According to DFT-PBEsol, Cd2OSe (Fdd2) (remark: doubtful: it relaxed to a cell whose proportions differ from the given one's by over 8%) has a formation energy from the elements of -0.75 eV per atom.